First-principles data

crystal, symmetry, case, functional, remark, result
ZrO2, Pca21, interstitial N, hybrid DFT (HSE06), a lower state may be missing; this method missed its lab check on levels, zero phonon line (hole capture at charge -1) 2.83 eV; relaxation energy (hole capture at charge -1) 1.28 eV; mean phonon energy (hole capture at charge -1) 79 meV; lower bound on the Huang Rhys factor (hole capture at charge -1) 16.2; classical barrier to nonradiative capture (hole capture at charge -1) 0.47 eV; emission peak if radiative (hole capture at charge -1) 1.56 eV
CuAu-ordered AlAs2Ga, "P-4m2, tetragonal", "W_Al center, an ordered alloy", hybrid DFT (HSE06), -, zero phonon line (hole capture at charge 0) 1.09 eV; relaxation energy (hole capture at charge 0) 0.08 eV; emission peak if radiative (hole capture at charge 0) 1.02 eV; emission width at 300 K (hole capture at charge 0) 0.15 eV
2H-WSe2, P63/mmc, Ba on W's site, hybrid DFT (HSE06), -, zero phonon line (hole capture at charge -2) 1.04 eV; relaxation energy (hole capture at charge -2) 0.05 eV; emission peak if radiative (hole capture at charge -2) 0.98 eV; emission width at 300 K (hole capture at charge -2) 0.12 eV
alpha-TeO2, P41212, Ge on Te's site, r2SCAN with HSE06 band edges, -, zero phonon line (hole capture at charge -2) 2.45 eV; relaxation energy (hole capture at charge -2) 1.10 eV; mean phonon energy (hole capture at charge -2) 53 meV; lower bound on the Huang Rhys factor (hole capture at charge -2) 20.9; classical barrier to nonradiative capture (hole capture at charge -2) 0.41 eV; emission width at 300 K (hole capture at charge -2) 0.65 eV